Calculated properties

Calculations on oxygen vacancy (V_O) close to the interface between amorphous ZrO$_2$ and amorphous SiO$_2$ (site in the amorphous ZrO$_2$ film, 5.7 Å off interface 2, CN = 3 (Zr)) with TASK (remark: one site in one model; a lower structure may be missing; the same calculation in HSE06 missed its lab check) yield an effective U for charge state +1 of 0.07 eV.
Calculations on a Ge–Li defect pair (Ge$_\text{Ga}$–Li$_\text{Ga}$) in hexagonal gallium mononitride (lowest-energy structure taken separately for each charge) with HSE (remark: not checked against measurements) yield a minimum principal component of the elastic dipole tensor for q = 0 (positive = expansive) of -1.0 eV, a median of the three elastic dipole tensor eigenvalues for the defect with charge 0 (positive when the crystal tends to expand) of 2.3 eV and a largest principal value of the elastic dipole tensor in charge state 0 (positive for lattice expansion) of 2.3 eV.
With DD-r2SCAN, we obtain for an Ir dopant on a Ga site (Ir$_\text{Ga}$) in cubic gallium monoarsenide (spin state with total moment 1 μB for defect charge +1 and 2 μB for defect charge 0) (remark: the spin is unsure; from an extrapolated curve; such barriers missed their lab check, and real ones can be far lower) a ΔE$_b$ for electron capture, q = +1 (classical, from potential energy curves along the configuration coordinate) of 0.80 eV and a height of the crossing point above the initial-state minimum in the configuration coordinate diagram, hole capture at q = 0 of 0.36 eV.
Calculations on the aqueous cleavage of the Sc-N bond of ScCl2(H2O)-NHSc(OH)2(H2O) (a cluster model of ScN) by H2O2 (keeping its O-O bond) (3 further explicit waters, etchant at 1 mol/L, a path on which the metal first binds the new group) with r2SCAN-D4/SMD//B3LYP-D4 (remark: this method missed its lab check; in ωB97M-V/SMD it lies below a neighboring minimum, so is no barrier from that side; includes the metal's uptake of water; the metal may hold too few waters; forms with a further bridge, which can be much lower, were left out) yield a G$_{rel}$ of the 2nd TS (H transfer, 25 °C, reference: reactants at infinite separation) of -104.8 kJ/mol.
Calculations on a Zn–Si defect pair (Zn$_\text{Si}$–Si$_\text{i}$) in diamond cubic elemental silicon (spin state with total moment 0 μB for defect charge +2 and 1 μB for defect charge +1) with r²SCAN (remark: it has rearranged away from the named sites; such barriers missed their lab check, and real ones can be far lower) yield a height of the crossing point above the initial-state minimum in the configuration coordinate diagram, hole capture at q = +1 of 0.00 eV and a nonradiative hole capture barrier in the Marcus approximation, charge state +1 before capture of 0.00 eV.
Calculations on a surface Hf atom (bonded to 6 O, and to N of the adsorbate; 1.0 Å below the adsorbate-free surface's top heavy atom) beside intact adsorbed N2H4 on clean monoclinic HfO$_2$(001) slab (adsorbate coverage of 0.95 per nm²) with HSE06 ΔSCF on r2SCAN+rVV10 geometries (remark: its lab check passed, but had no case like this; the surface is metastable, as it has a lower form; less sure for a transition metal in a compound) yield a Hf 4f7/2 relative binding energy (substrate line set to zero) of 0.10 eV.
With LAK on r2SCAN geometries, we obtain for a Ga atom (bonded to 6 O; to 5 O without the defect; 2.67 Å from the defect) at interstitial H (charge -1; as a hydroxyl; nearest metals Ga at 2.3 Å, Ga at 2.7 Å, Ga at 2.7 Å, Ga at 2.7 Å and In at 2.8 Å) in amorphous indium gallium oxide with an atomic In:Ga ratio of 1:5 (remark: such values missed their lab check; a learned potential made the glass; metals trap two of the electrons, and in HSE06 such forms are almost never as stable as charge +1; includes a lasting rearrangement of the glass) a ⁷¹Ga NMR quadrupolar coupling parameter C_Q of 24.9 MHz.
With r2SCAN ΔSCF on r2SCAN+rVV10 geometries, we obtain for an N atom (in C6H18N3Ti; bonded to 2 C and Ti; one of 2 alike) of the adsorbed product of the step Ti(NMe2)4 → Ti(NMe2)3* + NMe2* on W(110) with one threefold-site O atom per two top-layer W atoms (2×1 periodicity) (adsorbate coverage of 0.88 per nm²) (remark: its lab check passed, but had no case like this; the product may have lower forms) a N 1s core-level binding energy (CLBE, Fermi-level reference, aligned to one measured peak) of 397.82 eV.
With optB88-vdW//rev-vdW-DF2, we obtain for MoOF4 adsorbed on Mo(110) precovered with 23.2 B per nm² (1.12 nm² cell) (remark: the same calculation in rev-vdW-DF2 missed its lab check on clean surfaces) a ΔE$_{ads}$ (negative for stable adsorption) of -0.69 eV.
With PW6B95-D3(BJ)//ωB97X-D3(BJ), we obtain for gaseous Co(OH)(CO)2 (remark: the singlet is spin-contaminated, so the true gap may be twice this) a singlet energy relative to the triplet of 34.5 kJ/mol.
Calculations on a surface Cu atom (bonded to 9 Cu, and to C of the adsorbate; 0.2 Å above the adsorbate-free surface's top heavy atom; one of 2 alike) beside intact adsorbed tricarbonyl(1,3-cyclohexadiene)ruthenium on adsorbate-free Cu (111) facet (adsorbate coverage of 1.14 per nm²) with PBEsol ΔSCF on r2SCAN+rVV10 geometries (remark: its lab check passed, but had no case like this; partly dissociated, with a bond stretched by over 18%; at best metastable, as a reacted form is lower) yield a Cu 2p3/2 core-level binding energy (CLBE, Fermi-level reference, aligned to one measured peak) of 932.89 eV and a Cu 2p3/2 relative binding energy (substrate line set to zero) of 0.08 eV.
Calculations on gaseous TiCpClF2 with ωB97X-D3(BJ) yield a dipole moment of 4.34 D.
With HSE06+D3(BJ)//r2SCAN+rVV10, we obtain for a 2-atom Zn cluster on the bare InP(110) surface (lowest-energy structure found, unreacted with the surface) (remark: the same calculation in r2SCAN+rVV10 missed its lab check) a per-atom atomization energy of the supported cluster, to free atoms and the bare surface of 0.97 eV.
With HSE, we obtain for an O vacancy near the interface of amorphous La2O3 on amorphous HfO2 (3.2 Å into the amorphous HfO2 from interface 2, at a site bonded to 3 Hf) (remark: one site in one model; a metastable level; this method missed its lab check; includes rebonding) a vertical charge transition level above the VBM of amorphous La$_2$O$_3$ (charge +1 → 0) of 4.44 eV, a lattice relaxation energy following the vertical +1 → 0 transition of 0.99 eV, a vertical charge transition level above the VBM of amorphous La$_2$O$_3$ (charge 0 → +1) of 2.37 eV, a lattice relaxation energy following the vertical 0 → +1 transition of 1.08 eV and an offset ΔQ of the potential energy minima in the configuration coordinate diagram, +1/0 of 14.6 amu^½ Å.
With transition-state theory on RPBE//r2SCAN+rVV10, we obtain for the reaction C2H2(g) → C2H2* (addition to dangling bonds; one C atom bonds to each site) at two top atoms that face each other across a trough (bare C and bare C) on otherwise H-covered diamond(110) (1.07 nm² cell) (remark: r2SCAN+rVV10 missed its lab check on barriers) a common logarithm of the barrier-crossing frequency per free site, in s⁻¹, from the gas at 1 Torr and 700 °C of -1.2, a common logarithm of the barrier-crossing frequency per free site, in s⁻¹, from the gas at 1 Torr and 900 °C of -0.4 and a common logarithm of the barrier-crossing frequency per free site, in s⁻¹, from the gas at 1 Torr and 1100 °C of 0.3.
With PW6B95-D3(BJ)//ωB97X-D3(BJ), we obtain for the gas-phase protolysis HfF4 + CH3C(O)OH → Hf(CH3C(O)O)F3 + HF (remark: the same calculation in ωB97M-V missed its lab check on transition metals' reaction enthalpies) an enthalpy of reaction at 298 K of -1.1 kJ/mol.
Calculations on interstitial B at the metastable form of the coincidence interface of Si-terminated NiSi2(111) with N-terminated TiN(111) (one solute atom per 0.88 nm², matched at 7:12 surface cells, rotated by 10.9°, TiN strained by -2.8% and -2.8%) with r²SCAN (remark: not checked against measurements; an idealized interface, with no sites tried inside the TiN; the clean interface may be only metastable; the conductor would break within itself first; the fracture surfaces are metastable) yield an E$_{FS}$^seg, bulk NiSi$_2$ interstitial site to TiN fracture surface (negative if bound) of -6.22 eV.
Calculations on gaseous SiH3(OH) (name: silanol) with binary-encounter-Bethe (BEB) theory on G0W0 levels//ωB97X-D3(BJ) (remark: not checked against measurements) yield a total ionisation cross section σ$_{ion}$ for 12 eV electrons of 0.0157 Å², a total ionisation cross section σ$_{ion}$ for 15 eV electrons of 0.580 Å², a total ionisation cross section σ$_{ion}$ for 20 eV electrons of 1.96 Å², a total ionisation cross section σ$_{ion}$ for 30 eV electrons of 4.04 Å², a total ionisation cross section σ$_{ion}$ for 50 eV electrons of 5.72 Å² and a total ionisation cross section σ$_{ion}$ for 70 eV electrons of 6.09 Å².
Calculations on migration of the S interstitial in tantalum disilicide (P6$_2$22) (stable site: S on an Si site with the Si kicked out, topmost saddle for [001] hopping, S surrounded by 4 Si and 4 Ta, host Si pushed off-site) with r²SCAN yield a partial charge on sulfur from Bader analysis of -1.18 e and a QTAIM atomic basin volume of S of 15.8 Å^3.
With r²SCAN, we obtain for an In atom (bonded to 6 O; to 5 O without the defect; 2.04 Å from the defect) at an O vacancy with one H 4.3 Å away (charge +1; as H on metal; the missing O was bonded to 1 In and 2 Ga; the metals nearest to the vacant site are Ga at 1.9 Å, In at 2.0 Å, Ga at 2.3 Å, In at 2.9 Å and Ga at 3.5 Å) in amorphous indium gallium oxide with an atomic In:Ga ratio of 1:2 (remark: not checked against measurements; a learned potential made the glass; without the cell's charged background, about 0.2 eV higher per unit of positive charge; with the core hole its sign may differ) an In 1s binding energy shift without final-state effects, relative to the In average in the defect-free film of 0.08 eV and an initial-state chemical shift of the In 1s XPS binding energy from the same atom's defect-free value of 0.09 eV.
With rev-vdW-DF2, we obtain for the reaction Ru(EtCp)(dmpd)(g) + 29/3 O3(g) → Ru(s) + 14 CO2(g) + 9 H2(g) + H2O(g) (dmpd: 2,4-dimethylpentadienyl) (remark: this method missed its lab check, putting depositions too far uphill) a reaction energy (electronic) of -69.39 eV, a ΔG$_{rxn}$ (200 °C, each gas at 1 bar) of -78.68 eV, a ΔG$_{rxn}$ (300 °C, each gas at 1 bar) of -80.37 eV and a ΔG$_{rxn}$ (400 °C, each gas at 1 bar) of -82.07 eV.
Calculations on an O atom (neighbours Zn at 1.98 Å (which has 4 O), Zn at 1.99 Å (4 O), Zn at 2.00 Å (4 O), In at 2.08 Å (5 O); 2.38 Å from the defect) at an O vacancy (charge +2; the missing O was bonded to 2 In and 2 Zn; nearest metals In at 2.4 Å, Zn at 2.5 Å, Zn at 2.7 Å, In at 2.8 Å and Zn at 2.9 Å) in amorphous indium zinc oxide with an atomic In:Zn ratio of 1:2 (broadening width 1 eV, energies corrected to reproduce the experimental peak in ZnO) with r2SCAN with half a core hole (remark: such values missed their lab check; a learned potential made the glass; includes a lasting rearrangement of the glass) yield a rising-edge energy at 0.25 Mb in the O K-edge absorption spectrum of 531.36 eV, a centroid energy of the O K-edge absorption spectrum between 528 and 548 eV of 539.05 eV, an energy of the 1st of 6 peaks in the oxygen K-edge X-ray absorption spectrum of 534.1 eV, an energy of the 2nd of 6 peaks in the O K-edge XANES of 535.8 eV, an energy of the 3rd of 6 absorption maxima at the oxygen K edge of 537.3 eV and an energy of the 4th of 6 peaks in the oxygen K-edge X-ray absorption spectrum of 539.1 eV.
Calculations on the protolytic elimination of HCl from Mo(OH)$_2$Cl$_3$ + H$_2$O to form Mo(OH)$_3$Cl$_2$ in the gas phase with PW6B95-D3(BJ)//ωB97X-D3(BJ) (remark: the same calculation in ωB97M-V missed its lab check on activation energies) yield a 298 K activation enthalpy for the doublet channel measured from the separated-reactant asymptote of 12.5 kJ/mol.
Calculations on the aqueous equilibrium [Cu(C3H4N2)2(H2O)4]²⁺ + C3H4N2 ⇌ [Cu(C3H4N2)3(H2O)2]²⁺ + 2 H2O (ligand, in any protonation state: imidazole) with LC-ωPBE-D3(BJ)/SMD//B3LYP-D4 with no outer waters (remark: the same calculation in ωB97M-V/SMD missed its lab check; the method's mean absolute error on like measurements is 10.4 log units) yield a log10 of the complex formation constant at 25 °C of 8.0.
With r2SCAN-D4/SMD//B3LYP-D4, we obtain for the aqueous cleavage of the Si-N bond of Si(OH)3-NHSiH3 (a cluster model of silicon nitride) by F⁻ (6 further explicit waters, etchant at 1 mol/L, associative path) (remark: this method missed its lab check; in ωB97M-V/SMD it lies below a neighboring minimum, so is no barrier from that side) a relative Gibbs energy of the third transition state (hydrogen transfer, 25 °C, separated reactants = 0) of 26.1 kJ/mol and a free energy of the Si–N bond-breaking transition state TS4 relative to the isolated reactants at 25 °C of 19.5 kJ/mol.
Calculations on the gas-phase silylation RhCl3 + SiHCl3 → Rh(SiCl3)Cl2 + HCl with transition-state theory with Eckart tunneling on ωB97M-V//ωB97X-D3(BJ) (remark: not checked against measurements; a ground state's spin is unsure; overstated, as the saddle lies below the reactants) yield a common logarithm of the limiting high-pressure reaction probability per collision at 100 °C of 0.0, a common logarithm of the limiting high-pressure reaction probability per collision at 200 °C of -0.1, a common logarithm of the limiting high-pressure reaction probability per collision at 300 °C of -0.6 and a common logarithm of the limiting high-pressure reaction probability per collision at 400 °C of -1.1.
Calculations on an In atom (bonded to 5 O; 2.80 Å from the defect) at interstitial H (charge +1; as a hydroxyl; nearest metals Ga at 2.4 Å, Ga at 2.7 Å, In at 2.8 Å, In at 2.8 Å and In at 2.8 Å) in amorphous indium gallium oxide with an atomic In:Ga ratio of 1:1 with r²SCAN (remark: such values missed their lab check, which had only other elements; a learned potential made the glass; the sign means little, as η is near 1) yield a ¹¹⁵In C_Q of -232 MHz and a η$_Q$ of 0.98.
Calculations on a Si atom (bonded to 1 H at 1.60 Å and 3 Si at 2.33 to 2.34 Å; bonded to the added H; 7.0 Å into the Si from the Si/SiO2 interface at the channel's upper face) at interstitial H (charge +1; 7.8 Å into the Si from the Si/SiO2 interface at the channel's lower face) in a stack of ZrO$_2$ on Si(001) with an interfacial SiO$_2$ layer with HSE06 ΔSCF (remark: atoms' shifts narrowly missed their lab check; one small model of the interface; the frozen core made Si's shifts 12% too large in test molecules) yield a Si 2p CLS vs. the same atom with the defect absent of 1.04 eV.
With r2SCAN+rVV10//rev-vdW-DF2, we obtain for SiH$_2$CH$_3$ adsorbed on Si-terminated CoSi$_2$(111) precovered with 3.4 (EtCp) per nm² (simulation cell of 1.49 nm² in the surface plane) (remark: the same calculation in rev-vdW-DF2 missed its lab check on clean surfaces; the layer has a lower arrangement that the search missed) a formation energy E$_f$ with respect to gaseous CH$_4$, SiH$_4$ and H$_2$ of -0.33 eV.
With ωB97M-V/C-PCM//B3LYP-D4, we obtain for Si–N bond cleavage by H$_3$PO$_4$ together with H$_3$O⁺ in the silicon nitride cluster model Si(NH$_2$)$_2$F-N(SiH$_3$)$_2$ in aqueous solution (associative route in 1 M pre-associated etchant with 3 extra explicit solvent waters) (remark: this method missed its lab check; in ωB97M-V/SMD it lies below a neighboring minimum, so is no barrier from that side) a ΔG‡ of TS4 (H transfer) measured from the separated reactants at 25 °C of -85.8 kJ/mol.
With r2SCAN-D4//ωB97X-D3(BJ), we obtain for the gas-phase reaction MoCp2 + SiF(OH)(OSiH3)2 → MoH(OSiF(OSiH3)2)Cp2 (second reactant: a molecular model of a silanol beside a fluoride; surface modeled: silica) (remark: not checked against measurements) a H(TS) − H(separated reactants) at 298 K on the triplet (S = 1) surface of 42.6 kJ/mol.
With r²SCAN, we obtain for an O atom (bonded to 4 In; 2.45 Å from the defect) at interstitial H (charge +1; as a hydroxyl; nearest metals In at 2.5 Å, In at 2.6 Å, In at 2.7 Å, In at 2.8 Å and In at 3.2 Å) in amorphous In-Zn oxide (In:Zn = 5:1) (remark: not checked against measurements; a learned potential made the glass; without the cell's charged background, about 0.2 eV higher per unit of positive charge; with the core hole its sign may differ) an O 1s binding energy shift without final-state effects, relative to the O average in the defect-free film of -0.09 eV and an initial-state chemical shift of the O 1s XPS binding energy from the same atom's defect-free value of 0.02 eV.